Computed values

We ran sX-LDA on In2CuPSe2 (#119) and found that its calculated direct band gap is 0.905 eV and its hole effective mass mh* harmonically averaged over directions is 0.219 mₑ.

We ran HSE06 hybrid DFT on PdPtTa2 (#65) ((001) biaxial strain, ε = +0.5%) (remark: without LO-TO splitting) and found that its highest optical phonon frequency at Γ is 204 1/cm.

We ran HISS on MgAg2GeTe4 (#121) (at the lattice parameters of K2MgGeTe4) and found that its calculated direct band gap is 1.053 eV.

We ran PET-OMat-S (machine-learned potential) on Cu3Au2Ba (#191) and found that its elastic stiffness constant C44 is 31.65 GPa, its VRH Poisson's ratio is 0.337, its polycrystalline longitudinal sound velocity is 3.390 km/s, its transverse acoustic velocity vT in polycrystalline form is 1.682 km/s and its Debye temperature from elastic constants is 208.3 K.